First-principles data

HSE06 hybrid DFT run on Nd2Zr2O7 (Fd-3m) finished: electronic permittivity = 4.17, refractive index = 2.04, birefringence = 0.000, reflectance below the gap = 0.117, electronic polarisability = 18.8 Å³ per formula unit